When Nb<sub>8</sub>AuIn (space group No. 99) is calculated with r²SCAN, the formation energy is -0.06 eV/atom.

When Pt<sub>3</sub>In<sub>2</sub>Sn (space group No. 191) is calculated with r²SCAN, the formation energy is -0.48 eV/atom.

When ZrTaSi (space group No. 69) is calculated with r²SCAN, the formation energy is -0.71 eV/atom.

When Lu2HfTi3Ga3N3 (space group Cm) is calculated with r²SCAN, the formation energy is -1.31 eV/atom.

We ran r²SCAN on Al<sub>2</sub>WO<sub>6</sub> (space group No. 136) and found that its formation energy is -2.85 eV/atom.

When Ba<sub>3</sub>TiO<sub>4</sub>(O<sub>2</sub>) (space group No. 161) is calculated with r²SCAN, the formation energy is -2.86 eV/atom.

We ran r²SCAN on Hf<sub>7</sub>CuAl (space group No. 65) and found that its formation energy is -0.13 eV/atom.

We ran r²SCAN on ZrReSi (space group No. 129) and found that its formation energy is -0.59 eV/atom.